Compound  Case  Functional  Remark  NQCC C_Q for ¹⁷O [MHz]  EFG asymmetry parameter η
melt-quenched amorphous InGaZnO4 (quench rate 270 K/ps)  O atom (bonded to 3 Ga at 1.87 to 1.89 Å), non-defective cell, melt-quench realization 5  r²SCAN  such values missed their lab check; a learned potential made the glass  5.04  0.36